First-principles data

Q: What does PET-OMat-S (machine-learned potential) give for LaY2Zn6Al6 in Fmmm, #69?
A: The formation energy per atom is -0.43 eV atom⁻¹.

Task: estimate the r²SCAN result for Li3Cu7 in C2/m, #12.
Answer: average of the 12 shortest interatomic distances from the Li site 2.557 Å

Task: estimate the BEEF-vdW result for PtCu6In in P-6m2 (at 10 GPa).
Answer: calculated E_gap 0.00 eV

Q: What does LDA give for Hf2Ta2Se7Te in Pm, #6 (remark: doubtful: it includes the strain energy of another functional's geometry)?
A: The formation energy per atom is -0.96 eV atom⁻¹.